First-principles data

1. reaction Ru(EtCp)2* → Ru(EtCp)* + (EtCp)* on Ru(10-15) precovered with 11.8 H per nm², supercell area of 1.69 nm²: harmonic transition-state theory on optB88-vdW//rev-vdW-DF2 (remark: the same calculation in rev-vdW-DF2 missed its lab check on clean surfaces' barriers; an adsorbate's ring lies on the surface, and has nearly left its metal; an adsorbed state may be short-lived; may be too fast, as any rise to the separated fragments isn't counted) log10(k_1/s⁻¹), forward step, T = 200 °C 7.2, log10(k_1/s⁻¹), forward step, T = 300 °C 8.2, log10(k_1/s⁻¹), forward step, T = 400 °C 9.0
2. reaction Mo(CH2CHCH2)Cp(CO)2* → Mo(CH2CCH2)Cp(CO)2* + H* on Mo(321) precovered with 1.8 (Cp) per nm², supercell area of 1.67 nm²: harmonic transition-state theory on r²SCAN+rVV10//rev-vdW-DF2 (remark: the same calculation in rev-vdW-DF2 missed its lab check on clean surfaces' barriers; an adsorbate's ring lies on the surface, and has nearly left its metal; it may split as it lands; may be too fast, as any rise to the separated fragments isn't counted) log10(k_1/s⁻¹), forward step, T = 200 °C 1.4, log10(k_1/s⁻¹), forward step, T = 300 °C 3.6, log10(k_1/s⁻¹), forward step, T = 400 °C 5.1
3. the reaction O3* → O2* + O* on Ir(211) precovered with 9.1 O per nm², 1.09 nm² cell: harmonic transition-state theory on RPBE//rev-vdW-DF2 (remark: the layer rearranges into a higher form than its reference, and a lower one may exist; an adsorbed state may be short-lived; it may split as it lands; the layer has a lower arrangement that the search missed; the search may have missed a lower arrangement of the layer; no saddle, as the path falls straight to the products) log10(k_1/s⁻¹), forward step, T = 200 °C 10.3, log10(k_1/s⁻¹), forward step, T = 300 °C 10.6, log10(k_1/s⁻¹), forward step, T = 400 °C 10.9
4. reaction MoO2Br2* + Si* → MoO2Br* + SiBr* on Si-terminated tetragonal MoSi2(112) precovered with 16.9 Si per nm², supercell area of 1.24 nm²: harmonic transition-state theory on RPBE//rev-vdW-DF2 (remark: the surface itself rearranges; the layer rearranges into a lower form than its reference; the layer has a lower arrangement that the search missed; may be too fast, as any rise to the separated fragments isn't counted) log10 of the forward rate constant in s⁻¹ at 200 °C, per site at unit coverages 6.0, log10 of the forward rate constant in s⁻¹ at 300 °C, per site at unit coverages 7.0, log10 of the forward rate constant in s⁻¹ at 400 °C, per site at unit coverages 7.7
5. loss of the CH3C(O)CHC(CH2)O ligand from Rh(CH3C(O)CHC(CH2)O)* to the Rh(100) surface, leaving Rh*: harmonic transition-state theory on r²SCAN+rVV10//rev-vdW-DF2 (remark: the same calculation in rev-vdW-DF2 missed its lab check on barriers; the barrier may be too low, as DFT didn't follow the whole path; an earlier saddle may be higher) log10(k_1/s⁻¹), forward step, T = 200 °C 3.0, log10(k_1/s⁻¹), forward step, T = 300 °C 4.7, log10(k_1/s⁻¹), forward step, T = 400 °C 5.8, log₁₀(k_−1/s⁻¹), reverse step, per site with θ = 1 for each reacting adsorbate, T = 300 °C 5.4
6. conversion of adsorbed CHCCHCHCHO and adsorbed oxygen into adsorbed CHCCHCHCO and adsorbed OH on Pt(111): harmonic transition-state theory on r²SCAN+rVV10//rev-vdW-DF2 (remark: the same calculation in rev-vdW-DF2 missed its lab check on barriers) log10 of the forward rate constant in s⁻¹ at 200 °C, per site at unit coverages -2.5, log10 of the forward rate constant in s⁻¹ at 300 °C, per site at unit coverages 0.3, log10 of the forward rate constant in s⁻¹ at 400 °C, per site at unit coverages 2.3, log₁₀(k_−1/s⁻¹), reverse step, per site with θ = 1 for each reacting adsorbate, T = 300 °C -5.6